With r2SCAN meta-GGA, we obtain for melt-quenched amorphous (Al2O3)0.424(SiO2)0.305(Y2O3)0.153(Ta2O5)0.119 (remark: a learned potential made the glass) an energy of formation of -3.183 eV/atom.
With r2SCAN meta-GGA, we obtain for melt-quenched amorphous (Al2O3)0.32(SiO2)0.419(La2O3)0.174(Y2O3)0.087 (remark: a learned potential made the glass) an energy of formation of -3.298 eV/atom.
With r2SCAN meta-GGA, we obtain for melt-quenched amorphous Ta0.37Si0.35La0.28O1.022N0.682 (remark: a learned potential made the glass) an energy of formation of -2.37 eV/atom.